crystal & system & functional & remark & result \\
\hline
Sb substituting for Si at the coincidence interface of Si-terminated NiSi2(111) with O-terminated α-quartz SiO2(0001) & substituting for Si 2.1 Å from the interface plane, one solute atom per 0.88 nm², matched at 7:4 surface cells, rotated by 19.1°, SiO2 strained by 2.4% and 2.4% & DFT-r2SCAN & not checked against measurements; an idealized interface, with no sites tried inside the SiO2; the partner has distorted & solute binding energy relative to a substitutional site in bulk NiSi$_{2}$, negative if bound -1.49 eV \\
substitutional S on the Si site at the Si-terminated NiSi$_{2}$(111)/Ta-terminated WC-type TaN(0001) coincidence interface & one solute atom per 0.88 nm², matched at 7:12 surface cells, rotated by 10.9°, TaN strained by -1% and -1% & DFT-PBEsol & not checked against measurements; an idealized interface, with no sites tried inside the TaN & segregation energy at the most stable site, relative to a substitutional site in bulk NiSi$_{2}$ (negative = favorable segregation) -1.25 eV \\